{"formula": "Hg4MgSTe4", "sg": "#44", "case": "(0 1 0) surface, film thickness 9.1 Å", "xc": "HSE06", "ionization energy [eV]": 5.39}
{"formula": "NiAs-type BaO", "sg": "P63/mmc", "case": "(11-20) surface, 11.2 Å film", "xc": "SCAN+rVV10", "ionization energy [eV]": 2.16, "experimental value": "BaO (Fm-3m): ionisation energy 5 eV (photoemission threshold)"}
{"formula": "VSe2H", "sg": "#160", "case": "free-standing 2D crystal, 5 monolayers", "xc": "r²SCAN", "remark": "doubtful", "ionization energy [eV]": 5.48}
{"formula": "TlLi2Cl3", "sg": "#71", "case": "(0 1 0) surface, film thickness 12.8 Å", "xc": "HISS", "ionization energy [eV]": 7.45}